At the LC-ωPBE-D3(BJ)/SMD//B3LYP-D4 level, Si-C bond breaking in the Si(OH)3-CH2CH2SiH3 model cluster for SiC or SiCO (etch species: HF2⁻, solvent: water) (direct mechanism with no adduct intermediate, 3 additional explicit waters, etchant concentration 1 mol/L) (remark: this method missed its lab check; the change with temperature is unreliable) shows a log10 of the Eyring rate per bond in s⁻¹ (80 °C, 1 mol/L of etchant) of -13.3. According to r2SCAN-D4/SMD//B3LYP-D4, aqueous Si–N bond cleavage in SiF3-N(SiH3)2 (Si3N4 cluster model) by H2O with the assistance of H3PO4 (1 M etchant, 3 more waters treated explicitly, associative channel) (remark: this method missed its lab check; the change with temperature is unreliable; a lower path may exist; ωB97M-V's Si-N barriers are far below those from measured etch rates) has a log10 of the Eyring rate per bond in s⁻¹ (80 °C, 1 mol/L of etchant) of 5.8 and a log10 of the Eyring rate per bond in s⁻¹ (160 °C, 1 mol/L of etchant) of 5.3. According to LC-ωPBE-D3(BJ)/SMD//B3LYP-D4, the aqueous cleavage of the Si-Si bond of SiHF2-SiH3 (a cluster model of silicon) by OH⁻ (3 further explicit waters, etchant at 1 mol/L, associative path) (remark: this method missed its lab check; the change with temperature is unreliable) has a log10 of the Eyring rate per bond in s⁻¹ (80 °C, 1 mol/L of etchant) of 3.6. At the PBE0-D3(BJ)/SMD//B3LYP-D4 level, aqueous-phase rupture of the Si–O linkage by H2O, facilitated by H3PO4, in hafnium silicate modeled as the cluster Si(OH)3-OHf(OH)3 (1 M etchant, 3 more waters treated explicitly, associative channel) (remark: this method missed its lab check; the change with temperature is unreliable; the metal has fewer neighbors than in many solids, so may react far more easily than its film; the metal may hold too few waters; forms with a further bridge, which can be much lower, were left out) shows a log10 of the Eyring rate per bond in s⁻¹ (80 °C, 1 mol/L of etchant) of -0.2 and a log10 of the Eyring rate per bond in s⁻¹ (160 °C, 1 mol/L of etchant) of 1.9. At the r2SCAN-D4/SMD//B3LYP-D4 level, aqueous Si-O bond rupture in the Si(OSiH3)2(NH2)-OSiH3 cluster model of Si oxynitride with F⁻ as the etching species (1 M etchant, 3 more waters treated explicitly, associative channel) (remark: this method missed its lab check; the change with temperature is unreliable) shows a log10 of the Eyring rate per bond in s⁻¹ (80 °C, 1 mol/L of etchant) of 1.5. At the LC-ωPBE-D3(BJ)/SMD//B3LYP-D4 level, the aqueous cleavage of the Ta-N bond of TaO(OH)2-NHTaO(OH)2 (a cluster model of the oxidised surface of a nitride of Ta) by OH⁻ (3 further explicit waters, etchant at 1 mol/L, hydrolysis) (remark: this method missed its lab check; the change with temperature is unreliable; the metal has fewer neighbors than in many solids, so may react far more easily than its film; the metal may hold too few waters; ωB97M-V's barriers on metals are below measured ones; forms with a further bridge, which can be much lower, were left out) shows a log10 of the Eyring rate per bond in s⁻¹ (80 °C, 1 mol/L of etchant) of 7.6. According to ωB97M-V/C-PCM//B3LYP-D4, the aqueous-phase water attack that cleaves the Si-O bond of a low-k carbon-doped oxide model (the Si(CH3)2(OH)-OSi(OH)3 cluster) (pure water, 3 explicit water molecules added, via the associative pathway) (remark: this method missed its lab check; the change with temperature is unreliable) has a log10 of the Eyring rate per bond in s⁻¹ (80 °C, in pure water) of -9.3 and a log10 of the Eyring rate per bond in s⁻¹ (160 °C, in pure water) of -7.0. At the LC-ωPBE-D3(BJ)/SMD//B3LYP-D4 level, the HF-aided aqueous reaction of water with the SiO2 model cluster Si(OSiH3)(OH)2-OSiH3 that breaks the Si–O bond (1 M etchant, 3 more waters treated explicitly, associative channel) (remark: this method missed its lab check; the change with temperature is unreliable) shows a log10 of the Eyring rate per bond in s⁻¹ (80 °C, 1 mol/L of etchant) of -2.1. At the ωB97M-V/C-PCM//B3LYP-D4 level, the Si–O bond-breaking step in the wet etching of SiO2 (modeled by the Si(OSiH3)2F-OSiH3 cluster) by aqueous HO2⁻ with retention of the etchant's O–O bond (1 M etchant, 3 more waters treated explicitly, associative channel) (remark: this method missed its lab check; the change with temperature is unreliable) shows a log10 of the Eyring rate per bond in s⁻¹ (80 °C, 1 mol/L of etchant) of 2.1. At the LC-ωPBE-D3(BJ)/SMD//B3LYP-D4 level, the splitting of the Si–O linkage of Si(NH2)(OH)2-OSiH3 (a molecular model of silicon oxynitride) by the HF2⁻ anion in aqueous media (1 M etchant, 3 more waters treated explicitly, associative channel) (remark: this method missed its lab check; the change with temperature is unreliable; probably overstates the barrier, as another protonated group would leave first) shows a log10 of the Eyring rate per bond in s⁻¹ (80 °C, 1 mol/L of etchant) of 2.8. According to PBE0-D3(BJ)/SMD//B3LYP-D4, rupture of the silicon–oxygen bond of the low-k organosilicate model compound Si(CH3)2(OH)-OSiH3 by the combined action of HF and H3O⁺ in an aqueous medium (reactants plus 3 explicit H2O, preformed etchant complex conc. 1 M, direct non-adduct route) (remark: this method missed its lab check; the change with temperature is unreliable) has a log10 of the Eyring rate per bond in s⁻¹ (80 °C, 1 mol/L of preassociated etchant) of -1.5. According to r2SCAN-D4/SMD//B3LYP-D4, In-P bond breaking by acid hydrolysis (H3O⁺, aqueous) in the InCl2(H2O)-PH2 cluster model of InP (1 M etchant, +3 explicit H2O, hydrolytic cleavage) (remark: this method missed its lab check; the change with temperature is unreliable; the metal has fewer neighbors than in many solids, so may react far more easily than its film; the metal may hold too few waters; ωB97M-V's barriers on metals are below measured ones) has a log10 of the Eyring rate per bond in s⁻¹ (80 °C, 1 mol/L of etchant) of 1.9 and a log10 of the Eyring rate per bond in s⁻¹ (160 °C, 1 mol/L of etchant) of 2.0.